DFT results

| formula | symmetry | case | method | remark | result |
|---|---|---|---|---|---|
| LiIn$_{3}$Sb$_{2}$Te$_{2}$ | No. 115 | - | PBEsol | - | density ρ 5.274 g/cm3; ⟨d$_{NN}$⟩ 2.775 Å; unit cell dimension a 4.570 Å; unit cell dimension c 12.82 Å; ⟨d⟩ from the Li site to its 4 NNs 2.718 Å |
| Pd$_{3}$Ni$_{3}$GeSi$_{5}$ | No. 99 | -3.6% uniaxial deformation along [110] | r²SCAN | - | average transverse strain 0.865 % |
| Cr$_{6}$FeCo$_{5}$ | No. 71 | - | PBEsol | - | theoretical energy gap 0.0 eV |
| AsTlF6 | R-3 | - | r²SCAN | - | CBM effective mass 0.71 m_0 |
| KNaPH | No. 156 | +3% uniaxial deformation along [11-20] | PBEsol | - | hole conductivity effective mass (directional harmonic mean) 1.127 m_0; elastic strain energy 2.053 meV atom⁻¹; uniaxial normal stress (compression negative) 1.142 GPa |
| ZrTaNbMoS$_{8}$ | No. 8 | - | r2SCAN+D3(BJ) | - | unit cell dimension a 25.09 Å; unit cell dimension b 3.346 Å; unit cell dimension c 5.806 Å; density ρ 5.024 g/cm3; ⟨d$_{NN}$⟩ 2.459 Å; conventional unit cell angle β 103.3 degrees |
| Mg2MoInO6 | R3 | +2% biaxial strain in the (0001) plane | PBEsol+SOC | - | theoretical energy gap 0.0 eV |
| SnS | - | two-dimensional crystal | LDA | doubtful | CBM effective mass 0.15 m_0 |